Calculated properties

formula & case & functional & remark & result \\
\hline
gas-phase reaction Al(CH2CHCH2)(N(CH3)2)2 → Al(CH2CHCH2)(N(CH3)2) + N(CH3)2 & - & ωB97M(2)//PBE0-D3(BJ) & not checked against measurements & reaction enthalpy at 298 K 394.0 kJ/mol \\
Ir-Ir contact between fcc (111) faces with interfacial O at 3.5 at/nm² & stack given from the bottom upwards, close-packed rows parallel, two leads in alignment & PBEsol + Landauer transport & the same calculation in r2SCAN missed its lab check on sharp joins of pure metals; an idealized interface & specific resistance 0.266 fΩ m²; mean electron reflection probability 33.5 %; Landauer conductance per area 1.260 ×10¹⁵ S/m² \\
solid Ga(C3H9As)Cl3 (C3H9As has SMILES C[As](C)C) & molecular solid, space group: P21/m, formula units per primitive cell: 2 & PBE0-D4//rev-vdW-DF2 & the same calculation in rev-vdW-DF2 missed its lab check on differences between like compounds; melting and decomposition are ignored; this method overstates metal-organics' vapor pressures, on average over tenfold & log10 of the vapor pressure in Pa (25 °C) -4.3; log10 of the vapor pressure in Pa (100 °C) -0.2; log10 of the vapor pressure in Pa (150 °C) 1.8; log10 of the vapor pressure in Pa (200 °C) 3.3; sublimation temperature at a vapor pressure of 1 Torr 434 K \\
gaseous Al(MeCp)(CH3)2 & 10 Pa in a N$_2$ background of 100 Pa & unimolecular rate theory on PBE0-D3(BJ) & the same calculation in ωB97M-V missed its lab check on main-group rates & log10 of an upper bound on the total one-step unimolecular decomposition rate in s⁻¹ (100 °C) -13.1; log10 of an upper bound on the total one-step unimolecular decomposition rate in s⁻¹ (200 °C) -7.5; log10 of an upper bound on the total one-step unimolecular decomposition rate in s⁻¹ (300 °C) -3.9; log10 of an upper bound on the total one-step unimolecular decomposition rate in s⁻¹ (400 °C) -1.3; temperature at which an upper bound on the total one-step unimolecular decomposition rate reaches 0.01 s⁻¹ 370 °C \\
clean TiO$_2$ anatase (101) & ordered monolayer of the thiol C18H38S (R-SH → RS* + H*, R = octadecyl, H* on a surface anion), 5.17 molecules per square nanometre, with 2 in the computational cell & rev-vdW-DF2 & this kind of calculation missed its lab check; such changes were mostly too negative; not every molecule is bonded to the surface; protons moved, so the layer isn't quite the equation's product & change in work function on coating (the step in the vacuum level, with no band bending) -1.41 eV \\
gaseous WHCl3 & name: trichlorohydridotungsten & binary-encounter-Bethe (BEB) theory on Hartree-Fock orbitals with an ωB97M-V threshold & not checked against measurements; Hartree-Fock's electronic state may differ from DFT's & electron-impact ionization rate coefficient (Maxwellian electrons, kT = 2 eV) 3.6e-16 m³/s; electron-impact ionization rate coefficient (Maxwellian electrons, kT = 3 eV) 2.7e-15 m³/s; electron-impact ionization rate coefficient (Maxwellian electrons, kT = 5 eV) 1.8e-14 m³/s; electron-impact ionization rate coefficient (Maxwellian electrons, kT = 10 eV) 9.7e-14 m³/s \\
gaseous TiF4(NHMe2) & name: (dimethylamine)tetrafluorotitanium & ωB97M-V//ωB97X-D3(BJ) & - & Ti 3d share of the extra electron's orbital in the relaxed anion 76 %; F 2p share of the extra electron's orbital in the relaxed anion 13 %; share of the extra electron's orbital in the relaxed anion that lies outside the free atoms' occupied shells 10 %; root-mean-square radius of the extra electron's orbital in the relaxed anion 1.1 Å \\
the reaction MoH2Cp2* → MoHCp2* + H* on Mo(110) precovered with 11.4 O per nm² & 1.75 nm² cell & rev-vdW-DF2 & this method missed its lab check on clean surfaces' barriers; the layer has a lower arrangement that the search missed; the barrier may be far too high, as the path may not begin at the reactant's lowest pose; the layer rearranges into a higher form than its reference, and a lower one may exist; a lower path, on which other bonds change too, may exist & activation barrier from the adsorbed reactant 1.78 eV; energy of the transition state relative to the gas-phase reactant -0.21 eV \\